Simulation summary

r2SCAN+rVV10 gives cubic PdCr2Te4 (palladium chromium telluride) in Fd-3m, #227 an incompressibility of 68 GPa. DFT (r2SCAN) gives orthorhombic intermetallic Zr11Co4In9 in Cmmm, #65 a magnetic moment of 0.00 μB/atom. DFT (r2SCAN) gives tetragonal YbAgAuSi2 (ytterbium silver gold silicide) in I-4m2, #119 an unscreened intraband plasma energy of 4.57 eV, an unscreened plasma energy (minimum over polarisation directions) of 4.35 eV, an energy of the lowest plasmon mode of 15.20 eV, a fraction of incident sunlight absorbed by an opaque specimen of 45 %, a T_lum (film thickness 10 nm) of 34 % and a hyperbolic bandwidth of 0.00 eV. r2SCAN shifted to the HSE06 gap gives tetragonal Na2CaSbH in P4/mmm, #123 a refractive index at 589 nm (E ⊥ c) of 3.73 and a refractive index n in the crystallographic c direction at λ = 589 nm of 2.74. DFT (r2SCAN) predicts that tetragonal intermetallic Zr5Zn2Bi in I4/mcm, #140 has a saturation magnetization of 0.30 T and a spin polarization at the Fermi level of -13 %. DFT (r2SCAN) gives Ni15Al4As in P4/mmm a logarithmic derivative of the magnetic moment with respect to volume of 1.48 and a K of 203 GPa. DFT (r2SCAN) predicts that tetragonal intermetallic Zr4PdGa in I422, #97 has a shortest Pd–Ga distance of 2.65 Å and a shortest Zr–Ga distance of 2.88 Å. DFT (r2SCAN) predicts that hexagonal Ca2Mg3Zn3Ge3 (calcium magnesium zinc germanide) in P-62m, #189 has a Fermi-level density of states of 0.22 per eV per atom. DFT (r2SCAN) predicts that tetragonal PrCo2B2C in I4/mmm, #139 (remark: metallic, and in good metals electrons carry most of the heat) has a ratio of bulk modulus to shear modulus of 2.00, a v_l of 6.35 km s⁻¹, a shear wave velocity of 3.48 km s⁻¹, a Debye velocity of 3.88 km s⁻¹, a Debye temperature θ_D of 511 K and a minimum lattice thermal conductivity of 1.5 W/(m·K). r2SCAN shifted to the HSE06 gap predicts that monoclinic NaGdPdO3 (sodium gadolinium palladium oxide) in C2/m, #12 has a refractive index at 589 nm at 6° to the c axis of 2.15, a principal refractive index at 589 nm (axis close to the bc-plane normal) of 2.35 and a refractive index for 589 nm light polarised parallel to the b-axis of 2.62. r2SCAN+U predicts that orthorhombic AgFe(SeO3)2 in Pna21, #33 has a mean atomic spin moment of iron including its induced spin density of 5 Bohr magnetons. DFT (r2SCAN) gives hexagonal intermetallic Y3Mg3Ir2Pd in P-62m, #189 an ω_p of 3.10 eV, a root-mean-square Fermi velocity of 3.43 ×10⁵ m/s, a product of electrical resistivity ρ and carrier mean free path λ of 20.1 ×10⁻¹⁶ Ω m², a min. plasma freq. of 2.80 eV, a max. plasma freq. of 3.62 eV and a product of resistivity and electron mean free path along the most favourable axis of 13.8 ×10⁻¹⁶ Ω m². DFT (r2SCAN) predicts that tetragonal intermetallic Pd5Cu4Ga in P4/mmm, #123 has an imaginary part of the interband dielectric function at 0.5 eV of 61, an imaginary part of the interband dielectric function at 0.75 eV of 40, an imaginary part of the interband dielectric function at 1 eV of 32, an imaginary part of the interband dielectric function at 1.25 eV of 33, an imaginary part of the interband dielectric function at 1.5 eV of 32 and an imaginary part of the interband dielectric function at 2 eV of 16. DFT (r2SCAN) predicts that hexagonal intermetallic NdPdTl in P-62m, #189 has a Fermi-level density of states of 0.74 per eV per atom. DFT (r2SCAN) predicts that trigonal Bi2InO6 (bismuth indium oxide) in P321, #150 has an imaginary part of the interband dielectric function at 0.5 eV of 1.4, an imaginary part of the interband dielectric function at 0.75 eV of 0.17, an imaginary part of the interband dielectric function at 1 eV of 0.08, an imaginary part of the interband dielectric function at 1.25 eV of 0.32, an imaginary part of the interband dielectric function at 1.5 eV of 1.7 and an imaginary part of the interband dielectric function at 2 eV of 4.5. DFT (r2SCAN) gives cubic Cs2LiTlF6 (cesium lithium thallium fluoride) in Fm-3m, #225 an E_above_hull of 19 meV per atom, an energy of cohesion of 3.71 eV/atom, a density of 5.83 g/cm³ and a DFT+SOC formation energy of -2.666 eV/atom.